Calculated properties

Task: estimate the optB88-vdW//rev-vdW-DF2 result for the surface step SiH₂Cl₂* → SiH₂Cl* + Cl* on the Ni termination of δ-Ni₂Si(100) (cell axes b < a < c) covered beforehand with 2.9 PF₃ per nm² (1.05 nm² surface supercell) (remark: the same calculation in rev-vdW-DF2 missed its lab check on clean surfaces' barriers; the layer rearranges into a higher form than its reference, and a lower one may exist; the barrier may be too low, as DFT didn't follow the whole path).
Answer: reverse activation barrier from the separately adsorbed products 1.05 eV, energy of the transition state relative to the gas-phase reactant -0.89 eV and energy of the transition state less that on the clean surface, both relative to the gas 0.24 eV

Task: estimate the ωB97M-V//ωB97X-D3(BJ) result for the gas-phase ligand exchange HfHF3 + SiH4 → HfH2F2 + SiH3F (remark: not checked against measurements; the saddle lies below the separated products).
Answer: activation enthalpy at 298 K (from separated reactants, singlet path) 94.9 kJ/mol

Q: What does HSE06 on r2SCAN geometries give for interstitial Cu at the core of the pure-edge Lomer dislocation with P core atoms in In1 P1 (F4̄3m) (Burgers vector 1/2⟨110⟩, line along ⟨110⟩, glide plane (001), core structure: 5/7 ring, one defect per 16.7 Å of line) (remark: not checked against measurements; the crystal between the cell's cores is strongly sheared)?
A: The most stable charge state (at the core, Fermi level at mid-gap) is 1 e and the most stable charge state (in the bulk, Fermi level at mid-gap) is 1 e.

Task: estimate the r2SCAN+rVV10//rev-vdW-DF2 result for the reaction (Cp)* → cyclo[CCHCHCHCH]* + H* on Rh(100) (remark: the same calculation in rev-vdW-DF2 missed its lab check).
Answer: activation barrier from the adsorbed reactant 1.30 eV

Task: estimate the GGA-PBEsol result for tetragonal (P42/nmc) Hf0.5Zr0.5O2 with Ga on 3.12% of the cation sites and P on 3.12% of the cation sites (stress-free, one quasi-random Hf15Zr15GaPO64 cell) (remark: the same calculation in r2SCAN+rVV10 missed its lab check; the tetragonal cell is distorted, and is tetragonal only on average; linear only in small fields).
Answer: mean static permittivity (at fixed strain) 40.6, lowest principal static permittivity (at fixed strain) 23.5, middle principal static permittivity (at fixed strain) 46.8 and highest principal static permittivity (at fixed strain) 51.3

Task: estimate the HSE result for an O vacancy near the interface of monoclinic-phase ZrO₂(001) on an amorphous SiO₂ layer (0.6 Å into the amorphous SiO2 from interface 2, at a site bonded to 1 Si + 1 Zr, Fermi level at the VBM of monoclinic ZrO2, against O2 molecules) (remark: one site in one model; not converged with the cell's size; not checked against measurements).
Answer: formation energy (charge +2) -1.93 eV

Q: What does r²SCAN give for Fe incorporated on the Y sublattice in bixbyite Y₂O₃ (Wyckoff 8a site, 6-fold coordinated by O, mean neighbour distance 2.28 Å)?
A: The local moment on the Fe atom (charge +1, in its PAW sphere) is 3.48 μB, the local moment on the Fe atom (charge 0, in its PAW sphere) is 4.14 μB, the local moment on the Fe atom (charge -1, in its PAW sphere) is 3.66 μB and the local moment on the Fe atom (charge -2, in its PAW sphere) is 3.15 μB.

Task: estimate the BEEF-vdW on rev-vdW-DF2 geometries result for an ordered monolayer of the carboxylic acid C7H5F9O2 (R-COOH → RCOO* + ½ H2, R = 1H,1H,2H,2H-perfluorohexyl) on bare Ni(111) (remark: not checked against measurements; a small difference, which magnifies errors).
Answer: reaction energy per added molecule (on going from 2.40 to 2.75 per nm², negative if favourable) -0.6 eV and reaction energy per added molecule (on going from 2.75 to 3.21 per nm², negative if favourable) -1.9 eV